We ran mBEEF on MgCd$_{2}$S$_{2}$Te in P3m1 (under 3 GPa) and found that its calculated bandgap is 0.88 eV.
When Nb3V2Cr in P2/m is calculated with HSE06, the calculated bandgap is 0.00 eV.
We ran HSE06 on rhombohedral Rb₂InBiI₆ in R3̄ (biaxially strained by -1.2% in the (112̄0) plane) and found that its calculated bandgap is 1.07 eV.
When LuLaO2 in R-3m is calculated with MS0, the calculated bandgap is 0.00 eV.